Al:ZrO2 in the antipolar Pbca phase, 6.25 cation% Al, with compensating V_O on 1.56% of O sites, +1% biaxial strain relative to the polar phase's (001) plane, lowest-energy orientation for this phase, one Zr30Al2O63 SQS cell | r2SCAN (remark: not checked against measurements) | energy relative to the polar Pca21 film 15.0 meV per formula unit
D022 Ni3Ta [No. 139], Fuchs–Sondheimer p = 0, no grain-boundary scattering, averaged over orientations | r²SCAN + a Boltzmann size-effect model (remark: not checked against measurements; its bulk resistivity comes from a calculation that missed its lab check) | square-wire resistivity at 295 K (5 nm wide) 36.7 μΩ cm | square-wire resistivity at 295 K (10 nm wide) 23.0 μΩ cm | square-wire resistivity at 295 K (20 nm wide) 16.1 μΩ cm | square-wire resistivity at 295 K (50 nm wide) 12.0 μΩ cm
Si(OEt)4 adsorbed on hydroxylated monoclinic ZrO2(-111), with 4.5 bridging OH per nm², intact molecule, surface coverage 0.75 nm^-2 | ωB97M-V//r²SCAN+rVV10 (remark: not checked against measurements; a bond of the surface opens) | adsorption energy (negative if bound) -2.75 eV
fcc Cu(322) with a flat, clean surface, primitive surface cell | r2SCAN (remark: not checked against measurements) | fraction of electrons reflected into another band 0.00
HfO2(-111) (monoclinic, fluorinated, F coverage 18.3 nm⁻²), surface F atom (bonded to Hf; 0.5 Å below the adsorbate-free surface's top heavy atom) beside intact adsorbed Mo(CO)6, at a coverage of 0.76/nm² | HSE06 ΔSCF on r²SCAN+rVV10 geometries (remark: its lab check passed, but had no case like this; the surface is metastable, as it has a lower form; a bond of the surface opens) | core-level F 1s binding energy (from the vacuum level of the adsorbate-free surface, calibrated to one measured line) 691.08 eV
amorphous SiO2 with 4.1 OH per 100 Å² of surface, reaction O-H* + MoOCl4 → O-MoOCl3* + HCl at a full inhibitor layer of acetic acid (bound by AcOH + OH* → C2H3O2* + H2O; 3.4 per nm²), 1.45 nm² periodic slab, gas held at 10 Pa | transition-state theory on optB88-vdW//r²SCAN+rVV10 (remark: not checked against measurements; an unconfirmed saddle; one patch of a glass that a learned potential made; the separated products may be too high; the slab has a lower form; with estimated vibrations) | log10 of the net rate per site in s⁻¹, ignoring competing reactions (250 °C) -13.8 | log10 of the net rate per site in s⁻¹, ignoring competing reactions (400 °C) -10.9 | log10 of the net rate per site in s⁻¹, ignoring competing reactions (550 °C) -9.1
reduced-density amorphous InGaZnO4 (ρ = 5.53 g cm⁻³), Ga atom (with a share of the trapped electrons; neighbours O at 1.84, 1.92 and 1.92 Å; nearest metal Zn at 2.51 Å; 1.67 Å from the defect) at an O vacancy (charge 0; the missing O was bonded to 1 In, 2 Ga and 1 Zn; nearest metals Ga at 1.7 Å, Zn at 1.8 Å, In at 2.4 Å, Ga at 2.5 Å and Ga at 3.4 Å) | HSE06 on r²SCAN geometries (remark: such values missed their lab check; a learned potential made the glass) | quadrupole coupling C_Q of ⁷¹Ga 26.4 MHz | field-gradient asymmetry η 0.57
loss of I⁺ from gas-phase AlHI⁺ leaving neutral AlH | ωB97M-V//ωB97X-D3(BJ) (remark: not checked against measurements) | dissociation energy at 0 K 5.27 eV